We ran rev-vdW-DF2 on MoCl5 adsorbed on Mo(110) precovered with 10.7 NH per nm² (1.12 nm² cell) (remark: the layer rearranges into a higher form than its reference, and a lower one may exist; an adsorbed state may be short-lived) and found that its shortest bond from adsorbate Mo to surface Mo is 2.94 Å, its shortest bond from adsorbate Cl to surface Mo is 2.47 Å and its longest Mo-Cl bond length within the adsorbate is 2.57 Å.

We ran rev-vdW-DF2 on MoO2N adsorbed on the Mo/N-terminated (001) surface of β-Mo2N and found that its shortest bond from adsorbate Mo to surface Mo is 2.63 Å, its shortest bond from adsorbate N to surface Mo is 2.09 Å, its shortest bond from adsorbate O to surface Mo is 2.02 Å, its Mo-N bond length within the adsorbate is 1.83 Å and its longest Mo-O bond length within the adsorbate is 1.86 Å.